We ran RPBE//rev-vdW-DF2 on N2 adsorbed on a silicon-terminated NbSi2(10-12) slab precovered with 5.9 nitrogen atoms per nm² (1.53 nm² surface supercell) (remark: the same calculation in rev-vdW-DF2 missed its lab check on clean surfaces; the surface itself rearranges; the layer rearranges into a lower form than its reference) and found that its energy of adsorption (negative = exothermic) is 0.64 eV and its change in adsorption energy relative to the clean surface (positive = weaker binding) is 0.68 eV.